First-principles data

According to r2SCAN molecular dynamics, one impact of a neutral 15 eV He atom on bare W(100) (incident along the normal, on a line that passes 1.16 Å from W at the top and 1.63 Å from W at the top, slab at 0 K, depths below the host's highest atom, negative above it) (remark: one trajectory, not a mean) has an E_kin,proj(t = 58.7 fs) of 9.57 eV.

At the r2SCAN molecular dynamics level, one impact of a neutral 50 eV Ar atom on bare Si(100)-p(2×2) surface with asymmetric dimers (incident at 75° from the normal, on a line that passes 1.56 Å from Si at the top and 1.55 Å from Si 0.7 Å below the top, slab at 0 K, depths below the host's highest atom, negative above it) (remark: one trajectory, not a mean) shows an E_kin,proj(t = 25.9 fs) of 49.70 eV, an E_kin,proj(t = 30.1 fs) of 48.62 eV, an E_kin,proj(t = 38.8 fs) of 44.77 eV, an E_kin,proj(t = 52 fs) of 45.13 eV, an E_kin,proj(t = 79.2 fs) of 43.25 eV and an E_kin,proj(t = 106.1 fs) of 43.81 eV.

At the r2SCAN molecular dynamics level, one impact of a neutral 4 eV Xe atom on uncovered Pt(111) substrate (angle to normal: 45°, impact parameters: 0.70 Å and 1.57 Å (two top-layer Pt atoms), slab temperature: 0 K, depth origin: topmost host atom, positive downward) (remark: one trajectory, not a mean) shows an E_kin,proj(t = 1.3 fs) of 4.05 eV, an E_kin,proj(t = 27.2 fs) of 4.09 eV, an E_kin,proj(t = 53.7 fs) of 4.11 eV, an E_kin,proj(t = 80.2 fs) of 4.00 eV, an E_kin,proj(t = 107.5 fs) of 3.53 eV and an E_kin,proj(t = 137.1 fs) of 2.58 eV.